Calculated properties

Compound & Symmetry & Method & Result \\
\hline
YTi2Al6 & P6/mmm & GGA-PBEsol & second-order elastic constant C33 150.0 GPa; second-order elastic constant C44 75.22 GPa; Voigt-Reuss-Hill Poisson ratio ν_VRH 0.227; longitudinal sound velocity v_l (polycrystalline) 7.114 km/s; polycrystalline transverse sound velocity 4.228 km/s; Debye temperature from elastic constants 539.0 K \\
MgTi2Pt3 & P4/mmm & PBEsol+DMFT & calculated band gap 0.00 eV \\
RbAgHfF6 & P312 & GGA-PBEsol & incompressibility 21 GPa \\
FeCo4Pd & P2/m & N12 & calculated band gap 0.00 eV \\